Computed values

At the DFT (r2SCAN) level, an O atom (bonded to 1 Ga and 3 Zn; 2.79 Å from the defect) at an O vacancy holding one H (charge -1; as H on metal; the missing O was bonded to 2 Ga and 1 Zn; nearest metals Ga at 1.4 Å, Ga at 1.6 Å, Zn at 1.7 Å, Zn at 3.2 Å and Zn at 3.3 Å) in amorphous Ga-Zn oxide (Ga:Zn = 1:5) (remark: not checked against measurements; a learned potential made the glass; it may ionize in a larger cell; metals trap two of the electrons, and in HSE06 such forms are almost never as stable as charge +1; without the cell's charged background, about 0.2 eV higher per unit of positive charge; with the core hole its sign may differ) shows an initial-state O 1s core-level binding energy shift relative to the O average in the defect-free film of -0.17 eV and an initial-state O 1s core-level binding energy shift relative to the same atom in the defect-free structure of -0.22 eV.